{"formula": "cation-codoped polar orthorhombic HfO2 containing Al (12.5% of cation sites) and Nb (12.5% of cation sites)", "case": "stress-free, one quasi-random Hf24Al4Nb4O64 cell, uniform polarization reversal through the tetragonal structure", "xc": "r2SCAN+rVV10", "remark": "not checked against measurements; the tetragonal structure is distorted", "switching barrier [meV per formula unit]": 23.6, "energy of the reversed state relative to the start, with the dopants left in place [meV per formula unit]": -10.7, "spontaneous polarization (half the charge switched along c) [μC/cm²]": 35.6}